Crystal, Space group, System, Functional, Remark, Result
AlY2MgN, P4/mmm, "Mg(Y) (q = 0), cell size N_atoms = 40", r²SCAN, -, average displacement of first-nearest-neighbor atoms away from the defect site -0.015 Å; max. displacement of host atoms 0.110 Å
HfSnS3, Pnma, -, r²SCAN, -, hole conductivity effective mass (directional harmonic mean) 0.657 m0
cubic Laves phase Mo2Zr, -, "Nb(Zr), 1 in every 8 substituted", r²SCAN, -, ΔE_sub 0.61 eV
KHgTlTe, F-43m, "(110) surface, 5.7 Å film", r²SCAN, "doubtful: the cells may differ in a second way, such as a distortion that only some of them made, so their differences needn't come from the stated change", surface energy γ 0.16 J/m2
Ir5Ti6, Cmmm, "(010) surface, 6.3 Å thick film", PBEsol, -, E_vac − EF 4.49 eV
Ni4Ti, I4/m, -, MEAM (force field), -, mean atomic volume 11.8 Å3/atom
Ni4TiMg3, P4/mmm, "(110) surface, 6.3 Å thick film", HISS, doubtful: it includes the strain energy of another functional's geometry, surface energy γ 1.50 J/m2
V2TiSe6, C2/m, "2D sheet, 1L", rVV10, -, mean density of states in a window of roughly ±0.2 eV centred on EF 0.379 states/eV per atom; degree of spin polarisation around EF 28.98 %; largest local spin magnetic moment μ_spin 1.074 Bohr magnetons